DFT results

[LDA] rock-salt strontium selenide [Fm-3m], chlorine on the selenium site (Cl_Se), 1 out of 16: ΔE_sub = 0.02 eV
[PBEsol] titanium orthosilicate [C2], bismuth on the titanium site (Bi_Ti), 1 out of 6: ΔE_sub = 7.64 eV
[LDA] CuAu-I ordered In0.5Ga0.5As, cadmium on the gallium site (Cd_Ga), 1 out of 8 (remark: doubtful: it includes the strain energy of another functional's geometry): ΔE_sub = 0.93 eV
[MS2] Al2SbAs [P-4m2], Ge substituting for As, 1 in 8 (remark: doubtful: it includes the strain energy of another functional's geometry): ΔE_sub = 1.72 eV
[SevenNet-0 (machine-learned potential)] pyrochlore lanthanum dititanate, strontium on the lanthanum site (Sr_La), 1 out of 8: ΔE_sub = 2.27 eV
[PET-OMat-S (machine-learned potential)] Ge3Si3N8 [C2], Al substituting for Si (site 1 of 2), 1 in 6: ΔE_sub = 0.45 eV
[PBE] CdZnS2 [P-4m2], Bi substituting for Cd, under -1.5% of biaxial strain in the (001) plane, 1 in 8: ΔE_sub = 2.58 eV
[PW91] NbPbS2 [P6_3/mmc], tellurium on the sulfur site (Te_S), 1 out of 16 (remark: doubtful: it includes the strain energy of another functional's geometry): ΔE_sub = 1.40 eV
[MACE-MPA-0 (machine-learned potential)] MgInAl2Si2 [Pmn2_1], antimony on the silicon site (Sb_Si) (next to 4 Al, 2 In and 3 Mg), 1 out of 8: ΔE_sub = 0.03 eV
[PBEsol] Mo6PtAl [Pm-3], germanium on the aluminum site (Ge_Al), 1 out of 4: ΔE_sub = 0.05 eV
[PBEsol] w-BN [P63mc], S substituting for N, 1 in 18: ΔE_sub = 8.29 eV
[PBEsol] potassium auride oxide [Pm-3m], fluorine on the oxygen site (F_O), 1 out of 7: ΔE_sub = -2.43 eV
[vdW-DF-C09] cubic barium fluoride [Fm-3m], lead on the barium site (Pb_Ba), 1 out of 8: ΔE_sub = 5.04 eV
[PBE] Al3P2As [P3m1], Ge substituting for As, 1 in 4: ΔE_sub = 1.78 eV
[MACE-MPA-0+D3(BJ) (machine-learned potential)] ordered In0.5Al1.5O3 [R3], zirconium on the aluminum site (Zr_Al) (site 1 of 3), 1 out of 12: ΔE_sub = 0.20 eV
[PBE] ordered Ta0.75Nb0.25N [Pmm2], zirconium on the tantalum site (Zr_Ta) (site 2 of 3), 1 out of 12: ΔE_sub = -0.20 eV
[PBE] Cd2Zn2SeTe3 [R3m], S substituting for Se, 1 in 4: ΔE_sub = 0.03 eV
[r²SCAN] TaSi5C6 [P3m1], boron on the carbon site (B_C) (site 3 of 6), 1 out of 24: ΔE_sub = 2.01 eV
[PW91] SiO2 [P6322], S substituting for O (site 2 of 2), 1 in 24 (remark: doubtful: it includes the strain energy of another functional's geometry): ΔE_sub = 4.45 eV
[PET-OMat-S (machine-learned potential)] Ta2NbC2 [R-3m], hafnium on the tantalum site (Hf_Ta), 1 out of 14: ΔE_sub = -0.17 eV
[MACE-MPA-0 (machine-learned potential)] lanthanum oxyselenide [P-3m1], sulfur on the selenium site (S_Se), 1 out of 6: ΔE_sub = -0.20 eV
[SevenNet-0 (machine-learned potential)] BaSrTa2O6 [P4/mmm], N substituting for O (site 1 of 3), 1 in 24: ΔE_sub = 1.86 eV
[PBEsol] GeSi5 [P-3m1], carbon on the germanium site (C_Ge), 1 out of 6 (remark: doubtful: it includes the strain energy of another functional's geometry): ΔE_sub = 1.03 eV
[r²SCAN] ordered Ge0.9Si0.1 [I-4m2], phosphorus on the germanium site (P_Ge) (site 2 of 5), 1 out of 27: ΔE_sub = 0.75 eV